First-principles data

Zr₄Cu₃ (No. 139); EAM (force field); shear modulus (VRH average): 38.61 GPa; Hill-averaged Young's modulus: 103.7 GPa; elastic constant C11: 124.7 GPa; elastic constant C12: 93.39 GPa; elastic constant C13: 100.9 GPa; elastic constant C33: 165.8 GPa
InGa₂BSb₄ (No. 160), P = 2 GPa; DFT-LDA; mean density of states in a window of roughly ±0.2 eV centred on EF: 0.069 states/eV per atom
A15 Ti₃Ir (No. 223); BLYP; calculated bandgap: 0.0 eV [measured: band gap = 0 eV (A15, a metal, no gap)]
AlB₄P₄Sb (No. 44); r2SCAN meta-GGA; density ρ: 3.624 g/cm³; average distance from each atom to its closest neighbor: 2.066 Å; a-axis lattice constant: 3.410 Å; cell length b: 3.415 Å; unit-cell edge length c: 24.86 Å; mean Al-site bond distance (CN = 4): 2.299 Å
Ag₄CuIn₃ (No. 156), (11-20)-plane biaxial strain: +1.6%; optB88-vdW; calculated bandgap: 0.0 eV
AgCd₂GaS₄ (No. 31), (001)-plane biaxial strain: -1.5%; HSE06 hybrid DFT; calculated Eg (direct): 2.224 eV [measured: unstrained AgCd2GaS4 (orthorhombic, Pmn21): optical gap = 2.15 eV (300 K)]
ZnWSe₄ (No. 15); r2SCAN+rVV10; mean atomic volume: 25 Å³/atom
TiZr₃C₃ (No. 160); GGA-PBEsol; formation energy per atom: -0.8 eV atom⁻¹
Hg8Ge (I4/mmm); vdW-DF3-opt1; mean density of states in a window of roughly ±0.2 eV centred on EF: 0.403 states/eV per atom
SrTiH₄ (No. 166); HSE06 hybrid DFT; elastic constant C33: 184.9 GPa; elastic constant C44: 53.72 GPa; νH: 0.250; longitudinal sound velocity vl (polycrystalline): 6.009 km/s; polycrystalline transverse sound velocity: 3.469 km/s; ΘD (elastic): 522.8 K
Fe₄Co₂PdNi (No. 99), under uniaxial strain of -1% in the [110] direction; GGA-PBEsol; net magnetization: 1.9 Bohr magnetons per atom
Zn₂GaMg (No. 51), under uniaxial strain of +2% in the [001] direction; HSE12s+SOC; calculated bandgap: 0.0 eV
CoPtNi₂Ge₂ (No. 99), lattice parameters set to PdPtNi₂Ge₂ values; vdW-DF2; mean density of states in a window of roughly ±0.2 eV centred on EF: 0.718 states/eV per atom; DOS spin polarization near EF: -57.30 %; highest spin moment of any atom: 0.690 μ_B
Hg₂Zn₆SeSTe₆ (No. 8); PBEsol0; calculated Eg (direct): 1.495 eV
C₂₄H₁₅BiF₆O₈S₈ (No. 2); r2SCAN+D3(BJ); shear modulus (VRH average): 8.12 GPa; Hill-averaged Young's modulus: 21.79 GPa; νH: 0.341
Ba₂Ag₂ZrSe₄S (No. 8); SevenNet-0 (machine-learned potential); formation energy per atom: -1.3 eV atom⁻¹
Tl4IrS4 (C2/m); r2SCAN meta-GGA; lowest Γ-point phonon frequency excluding acoustic modes (imaginary reported as negative): 21.38 cm⁻¹
Hf₅Sb₄ (No. 87); r2SCAN meta-GGA (remark: doubtful); unit-cell edge length c: 3.803 Å
C4H9NO4Se (Pc), at 3 GPa; r2SCAN+D3(BJ); electron effective mass m*: 2.02 m_e
Ca₃NiN₃ (No. 63); MS1; mean density of states in a window of roughly ±0.4 eV centred on EF: 0.295 states/eV per atom; DOS spin polarization near EF: -54.62 %; highest spin moment of any atom: 0.391 μ_B
Li₃NbS₂Se₂ (No. 9); PBE0 (remark: doubtful: it includes the strain energy of another functional's geometry); configurational energy (Cmm2 ordering taken as zero): 0.985 meV per atom
Sr₂HFBr₂ (No. 115); PET-MAD-S 1.6 (machine-learned potential); mean atomic volume: 22 Å³/atom
Sc₂InSe (No. 166), under uniaxial strain of -1.5% in the [11-20] direction; GGA-PBEsol; mean atomic volume: 22 Å³/atom
Pb₇Sn₂ (No. 162); r2SCAN-L; calculated bandgap: 0.0 eV